Computed values

At the B2GP-PLYP-D3(BJ)//ωB97X-D3(BJ) level, the gas-phase dissociative ionization e⁻ + Y(SH)3 → Y(SH)2⁺ + SH + 2 e⁻ (remark: not checked against measurements) shows a thermochemical threshold energy at 0 K of 10.24 eV.

According to CCSD(T)//ωB97X-D3(BJ), the gas-phase dissociative electron attachment e⁻ + N2H4 → NH2⁻ + NH2 (parent molecule: hydrazine) (remark: not checked against measurements) has a thermochemical threshold energy at 0 K of 1.96 eV.

At the ωB97M-V//ωB97X-D3(BJ) level, the gas-phase dissociative ionization e⁻ + MoCpMe2 → MoCpMe + CH3⁺ + 2 e⁻ (remark: not checked against measurements; a ground state's spin is unsure) shows a thermochemical threshold energy at 0 K of 12.10 eV.

According to CCSD(T)//ωB97X-D3(BJ), the gas-phase dissociative ionization e⁻ + ICN → CN⁺ + I + 2 e⁻ (parent molecule: cyanogen iodide) has a thermochemical threshold energy at 0 K of 17.25 eV.

According to r2SCAN-D4//ωB97X-D3(BJ), the gas-phase dissociative ionization e⁻ + SiCl2(thf) → SiCl2⁺ + THF + 2 e⁻ (thf: tetrahydrofuran) (remark: not checked against measurements) has a thermochemical threshold energy at 0 K of 10.15 eV.

At the ωB97M-V//ωB97X-D3(BJ) level, the gas-phase DEA channel SiH$_{2}$(thf) + e⁻ → H⁻ + SiH(thf) (thf: tetrahydrofuran) (remark: not checked against measurements) shows a thermochemical threshold energy at 0 K of 2.59 eV.

According to ωB97M-V//ωB97X-D3(BJ), the gas-phase dissociative electron attachment e⁻ + HMe-amd → Me-amd + H⁻ (parent molecule: N,N'-dimethylacetamidine) (remark: not checked against measurements) has a thermochemical threshold energy at 0 K of 3.27 eV.

According to B2GP-PLYP-D3(BJ)//ωB97X-D3(BJ), the gas-phase ion-pair formation e⁻ + HfF(NMe2)2 → Hf(NMe2)2⁺ + F⁻ + e⁻ (remark: not checked against measurements) has a thermochemical threshold energy at 0 K of 9.08 eV.

According to r2SCAN-D4//ωB97X-D3(BJ), the gas-phase ion-pair formation e⁻ + ZrMe(OMe) → Zr(OMe)⁺ + CH3⁻ + e⁻ (remark: not checked against measurements; a ground state's spin is unsure) has a thermochemical threshold energy at 0 K of 8.75 eV.

According to B2GP-PLYP-D3(BJ)//ωB97X-D3(BJ), the gas-phase DEA channel CHF$_{2}$CF$_{2}$CHF$_{2}$ + e⁻ → CHF$_{2}$CF$_{2}$⁻ + CHF$_{2}$ (parent molecule: 1,1,2,2,3,3-hexafluoropropane) (remark: not checked against measurements) has a thermochemical threshold energy at 0 K of 2.30 eV.

At the ωB97M-V//ωB97X-D3(BJ) level, the gas-phase dissociative ionization e⁻ + SnCl(NMe2) → Sn(NMe2) + Cl⁺ + 2 e⁻ (remark: not checked against measurements) shows a thermochemical threshold energy at 0 K of 17.12 eV.

According to B2GP-PLYP-D3(BJ)//ωB97X-D3(BJ), the gas-phase dissociative electron attachment e⁻ + BHEt2 → BHEt + C2H5⁻ (remark: not checked against measurements) has a thermochemical threshold energy at 0 K of 4.52 eV.

At the r2SCAN-D4//ωB97X-D3(BJ) level, the gas-phase dissociative electron attachment e⁻ + GeHEt3 → GeHEt2⁻ + C2H5 (remark: not checked against measurements) shows a thermochemical threshold energy at 0 K of 1.66 eV.

At the B2GP-PLYP-D3(BJ)//ωB97X-D3(BJ) level, the gas-phase dissociative ionization e⁻ + FeCpCl(CO) → FeCpCl⁺ + CO + 2 e⁻ (remark: not checked against measurements; a ground state's spin is unsure) shows a thermochemical threshold energy at 0 K of 8.89 eV.

At the PBE0-D3(BJ)//ωB97X-D3(BJ) level, the Mo(O)H$_{2}$ + O⁺ + 2e⁻ channel in the electron ionization of gas-phase MoO$_{2}$H$_{2}$ (remark: not checked against measurements) shows a thermochemical threshold energy at 0 K of 20.12 eV.

At the ωB97M-V//ωB97X-D3(BJ) level, the gas-phase dissociative ionization e⁻ + SnMe2(iPr) → SnMe(iPr)⁺ + CH3 + 2 e⁻ (remark: not checked against measurements) shows a thermochemical threshold energy at 0 K of 9.04 eV.

According to ωB97M-V//ωB97X-D3(BJ), the gas-phase dissociative ionization e⁻ + Mg(iPr-amd) → Mg + iPr-amd⁺ (rearranged) + 2 e⁻ (iPr-amd: N,N'-diisopropylacetamidinato) (remark: not checked against measurements) has a thermochemical threshold energy at 0 K of 7.79 eV.

At the PBE0-D3(BJ)//ωB97X-D3(BJ) level, the gas-phase dissociative ionization e⁻ + CF3OCH3 → CH3OCF2 + F⁺ + 2 e⁻ (parent molecule: methyl trifluoromethyl ether) shows a thermochemical threshold energy at 0 K of 22.73 eV.

At the PBE0-D3(BJ)//ωB97X-D3(BJ) level, the gas-phase dissociative ionization e⁻ + MeOCH2CH2OMe → CH3OCH2CH2OCH2 + H⁺ + 2 e⁻ (parent molecule: 1,2-dimethoxyethane) shows a thermochemical threshold energy at 0 K of 17.56 eV.

According to PBE0-D3(BJ)//ωB97X-D3(BJ), the gas-phase ion-pair formation e⁻ + AlH(NH2) → Al(NH2)⁺ + H⁻ + e⁻ (remark: not checked against measurements) has a thermochemical threshold energy at 0 K of 9.55 eV.

At the ωB97M-V//ωB97X-D3(BJ) level, the reaction SnH$_{2}$Br(g) + e⁻ → SnH$_{2}$⁺(g, loosely bound complex) + Br(g) + 2e⁻ (remark: not checked against measurements) shows a thermochemical threshold energy at 0 K of 9.97 eV.

At the CCSD(T)//ωB97X-D3(BJ) level, the dissociative attachment process e + SiF$_{2}$ClI → I⁻ + SiF$_{2}$Cl in the gas phase (remark: not checked against measurements) shows a thermochemical threshold energy at 0 K of 0.33 eV.

At the PBE0-D3(BJ)//ωB97X-D3(BJ) level, the gas-phase dissociative electron attachment e⁻ + i-C3F7CN → CF3CF(CF2)CN + F⁻ (parent molecule: heptafluoroisobutyronitrile) (remark: not checked against measurements) shows a thermochemical threshold energy at 0 K of 1.89 eV.

According to CCSD(T)//ωB97X-D3(BJ), H atom elimination from Ni(O)H upon gas-phase electron capture to leave the NiO⁻ anion (remark: not checked against measurements; a ground state's spin is unsure) has a thermochemical threshold energy at 0 K of 0.37 eV.

According to PBE0-D3(BJ)//ωB97X-D3(BJ), the gas-phase dissociative electron attachment e⁻ + Hf(CH2SiMe3)Cl3 → Hf(CH2SiMe3)Cl2 + Cl⁻ (remark: not checked against measurements) has a thermochemical threshold energy at 0 K of 1.83 eV.

According to ωB97M-V//ωB97X-D3(BJ), H atom elimination from HfH$_{3}$ upon gas-phase electron capture to leave the HfH$_{2}$⁻ anion (remark: not checked against measurements) has a thermochemical threshold energy at 0 K of 2.61 eV.

At the CCSD(T)//ωB97X-D3(BJ) level, the gas-phase dissociative ionization e⁻ + Si(vinyl)F3 → SiF3 + C2H3⁺ + 2 e⁻ (remark: not checked against measurements) shows a thermochemical threshold energy at 0 K of 13.27 eV.

According to CCSD(T)//ωB97X-D3(BJ), the gas-phase dissociative electron attachment e⁻ + SnMe2(OH) → SnMe2 + OH⁻ (remark: not checked against measurements) has a thermochemical threshold energy at 0 K of 1.05 eV.

According to ωB97M-V//ωB97X-D3(BJ), the gas-phase dissociative electron attachment e⁻ + WO2(OH)(OtBu) → WO2(OtBu)⁻ + OH (remark: not checked against measurements) has a thermochemical threshold energy at 0 K of 2.98 eV.

According to ωB97M-V//ωB97X-D3(BJ), the gas-phase dissociative electron attachment e⁻ + Sn(SiMe3)Cl3 → SnCl3⁻ + SiMe3 (remark: not checked against measurements) has a thermochemical threshold energy at 0 K of -0.90 eV.

According to r2SCAN-D4//ωB97X-D3(BJ), the gas-phase dissociative electron attachment e⁻ + Co(CO)2(NO)(CNMe) → Co(CO)2(CNMe)⁻ + NO (CNMe: methyl isocyanide) (remark: not checked against measurements; the double hybrid and the other functionals disagree) has a thermochemical threshold energy at 0 K of 0.95 eV.

According to r2SCAN-D4//ωB97X-D3(BJ), dissociative electron ionisation of an isolated Ta(GeH$_{3}$)Cl$_{4}$ molecule into TaCl$_{4}$⁺, neutral GeH$_{3}$ and 2 outgoing electrons (remark: not checked against measurements) has a thermochemical threshold energy at 0 K of 8.81 eV.